Formula	Case	Functional	Remark	Result
amorphous form of InGaZnO4	O atom (bonded to 2 Ga and 1 Zn; 2.81 Å from the defect) at an O vacancy holding one H (charge +1; as H on metal; the missing O was bonded to 1 In and 3 Ga; nearest metals Ga at 2.0 Å, Ga at 2.3 Å, Ga at 2.4 Å, In at 2.5 Å and Ga at 3.7 Å)	DFT-r2SCAN	not checked against measurements; a learned potential made the glass; without the cell's charged background, about 0.2 eV higher per unit of positive charge; with the core hole its sign may differ	initial-state O 1s core-level shift (CLS) from the mean O binding energy in the defect-free film 0.06 eV; O 1s binding energy shift without final-state effects, relative to the same atom in the absence of the defect 0.07 eV
amorphous Ga-Zn oxide (Ga:Zn = 1:2)	H atom (neighbours Zn at 1.85 Å (which has 4 O), Zn at 1.86 Å (4 O); nearest O at 2.37 and 2.47 Å) with the most spin in its sphere at interstitial H (charge 0; as H on metal; nearest metals Zn at 1.9 Å, Zn at 1.9 Å, Zn at 2.8 Å, Ga at 2.9 Å and Ga at 3.4 Å)	LAK on r2SCAN geometries	a learned potential made the glass; the structure isn't a minimum in HSE06; this form is never the stable one in HSE06	one-third of the trace of the ¹H hyperfine tensor 903 MHz; ¹H HFCC (smallest-magnitude principal component) 901 MHz; principal hyperfine parameter Aii of ¹H (second largest in magnitude) 903 MHz; principal ¹H hyperfine coupling constant of greatest magnitude 906 MHz